GaO₆SbSr₂ (I4/m) by HSE06 => theoretical minimum direct band gap 3.31 eV, calculated density 6.32 g cm⁻³, E_compound − E_competing phases 13 meV atom⁻¹ [observed: density 6.22 g/cm³ (tetragonal)]
LaSbSr₃Te₃ (P4/mmm) by HSE06 => theoretical minimum direct band gap 0.51 eV
LiPSr (P6₃/mmc) by HSE06 => theoretical minimum direct band gap 2.18 eV
Ca₅Cl₂₀In₄Rb₆ (P1) by HSE06 => theoretical minimum direct band gap 4.32 eV